Calculated properties

Compound	System	Theory	Remark	Activation barrier relative to the adsorbed state [eV]	Transition-state energy relative to the separated reactants [eV]
amorphous HfO₂ with 6.7 OH/nm²	reaction O-H* + CoCp2 → O-Co(C5H5)* + CpH (CoCp2 = bis(cyclopentadienyl)cobalt), in-plane cell area 1.19 nm²	optB88-vdW//r²SCAN+rVV10	r2SCAN+rVV10 missed its lab check on barriers; a spin crossing wasn't calculated; one patch of a glass that a learned potential made	1.44	0.28
TiN(111), with a full layer of O in the places of the next N, and H on one O in three	reaction O-H* + Hf(MeCp)2Me2 → O-Hf(MeCp)Me2* + MeCpH (Hf(MeCp)2Me2 = dimethylbis(methylcyclopentadienyl)hafnium), 1.62 nm² cell	r²SCAN+rVV10	this method missed its lab check on barriers; a higher saddle may lie on the way; an unconfirmed saddle	1.67	0.58
α-cristobalite SiO₂(101) surface with 4.9 Si-H groups per nm²	reaction Si-H* + Mo(PhEt)2 → Si-Mo(PhEt)(PhEt·H)* (Mo(PhEt)2 = bis(ethylbenzene)molybdenum), in-plane cell area 1.63 nm²	rev-vdW-DF2//r²SCAN+rVV10	r2SCAN+rVV10 missed its lab check on barriers; a lower path may exist; the saddle may be that of another motion	1.71	1.18